compound  system  theory  remark  C 1s core ionization energy (relative to the vacuum level of the surface with no adsorbate, calibrated using one experimental peak) [eV]
SiO₂(101) (α-cristobalite, single SiOH: 4.9 nm⁻²)  C atom (in C2H6GaO; bonded to 3 H and C) of the adsorbed product of the step O-GaEt2* + H2O → O-GaEt(OH)* + C2H6 (earlier: GaEt3 binds at O-H and loses Et as C2H6), coverage 0.61 per nm²  PBEsol ΔSCF on r2SCAN+rVV10 geometries  its lab check passed, but had no case like this; the product may have lower forms  290.23